DFT results

With r²SCAN, we obtain for a tin dopant on a phosphorus site (site 2 of 2) in ordered InP0.6As0.4 in C2/m, No. 12 (1/9 substitution) an energy of substitution of 0.69 eV.
With MACE-MPA-0 (machine-learned potential), we obtain for Ti substituting for Al in B2 PdAl in Pm-3m (1 in 16) an energy of substitution of 0.77 eV.
With MS2, we obtain for a niobium dopant on a tin site in beta-NaFeO2-type magnesium tin nitride (1/8 substitution) (remark: doubtful: it includes the strain energy of another functional's geometry) an energy of substitution of -1.23 eV.
With PBEsol, we obtain for a rhodium dopant on a germanium site in Hf3Ge2 in P4/mbm, No. 127 (1/12 substitution) an energy of substitution of 0.94 eV.
With r²SCAN, we obtain for a rhodium dopant on a nickel site in CaF2-type nickel disilicide (1/8 substitution) an energy of substitution of -0.57 eV.
Calculations on a sodium dopant on a barium site in rhombohedral barium bismuthate (1/6 substitution) with HSE06 (remark: doubtful: the cell isn't fully relaxed) yield an energy of substitution of 3.87 eV.
Calculations on a niobium dopant on a titanium site in TiIr4Zn2Ga in P4/mmm, No. 123 (1/4 substitution) with r²SCAN yield an energy of substitution of 0.95 eV.
With PET-OMAD-S (machine-learned potential), we obtain for a germanium dopant on an aluminum site in CaGa3Al in I4mm, No. 107 (1/9 substitution) an energy of substitution of 0.01 eV.
Calculations on a magnesium dopant on a zinc site in LaZnIn in P6_3mc, No. 186 (1/8 substitution) with LDA (remark: doubtful: it includes the strain energy of another functional's geometry) yield an energy of substitution of 0.35 eV.
With PBEsol, we obtain for Sc substituting for W in WP2 in Cmc21 (1 in 12) an energy of substitution of -0.69 eV.
With HSE06, we obtain for a tin dopant on an aluminum site in Cu3AlTe4 in P-43m, No. 215 (1/4 substitution) (remark: doubtful) an energy of substitution of 1.08 eV.
Calculations on Ge substituting for Bi in SrBi2O4 in R-3m (1 in 8) with LDA (remark: doubtful: it includes the strain energy of another functional's geometry) yield an energy of substitution of -1.04 eV.
With HSE06, we obtain for an arsenic dopant on a selenium site in ordered GeS0.5Se0.5 in P3m1, No. 156 (1/9 substitution) (remark: doubtful: it includes the strain energy of another functional's geometry) an energy of substitution of 0.67 eV.
With HSE06+D3(BJ), we obtain for a scandium dopant on a molybdenum site (site 2 of 2) in TaMo3Se8 in Imm2, No. 44 (1/6 substitution) (remark: doubtful: it includes the strain energy of another functional's geometry) an energy of substitution of 0.20 eV.
With MACE-MPA-0 (machine-learned potential), we obtain for a nickel dopant on a silicon site in Ir2Si in Pnma, No. 62 (1/8 substitution) an energy of substitution of 2.10 eV.
Calculations on an iodine dopant on a sulfur site (site 3 of 7) in TaW3S7Te in P1, No. 1 (1/14 substitution) with r2SCAN+D3(BJ) yield an energy of substitution of 0.94 eV.
Calculations on Sr substituting for Y (15-fold site) in Y5Sn3 in P63/mcm (1 in 20) with PET-OMat-S (machine-learned potential) yield an energy of substitution of 0.68 eV.
With PET-MAD-S 1.6 (machine-learned potential), we obtain for Ga substituting for Al in Ti6Al2N in P-3m1 (1 in 6) an energy of substitution of -0.12 eV.
With PET-OMAD-S (machine-learned potential), we obtain for Cl substituting for S in Pb4SnSSe4 in R3m (1 in 4) an energy of substitution of -0.41 eV.
Calculations on a palladium dopant on a zinc site (6-fold site) in SrZn5 in P6/mmm, No. 191 (1/30 substitution) with PBEsol yield an energy of substitution of -0.78 eV.
With SCAN+rVV10, we obtain for a ruthenium dopant on an iridium site (next to 6 Hf, 4 Ir and 2 Mg) in MgHf5Ir6 in C2/m, No. 12 (1/12 substitution) an energy of substitution of 0.36 eV.
With r²SCAN, we obtain for Na substituting for Ca in CaSnO3 in Pnma (1 in 8) an energy of substitution of 5.44 eV.
With r²SCAN, we obtain for a lead dopant on a tin site in Y6NiSn2 in P-62m, No. 189 (1/6 substitution) an energy of substitution of 0.29 eV.
With LDA, we obtain for Rh substituting for Nb in C15 NbCo2 in Fd-3m (1 in 8) (remark: doubtful: it includes the strain energy of another functional's geometry) an energy of substitution of 1.34 eV.